Within r2SCAN+U+rVV10, the potassium vanadium chloride KVCl$_{4}$ (I4$_{1}$/amd, #141) is found to have a magnitude of the V quadrupole coupling constant of 1.72 MHz, a highest V NQR frequency of 0.368 MHz, a zz component of the Cl electric-field-gradient tensor in its principal axis system of 9.02 ×10²¹ V/m², an EFG asymmetry parameter η at the Cl site of 0.14, a magnitude of the Cl quadrupole coupling constant of 17.8 MHz and a highest Cl NQR frequency of 8.93 MHz.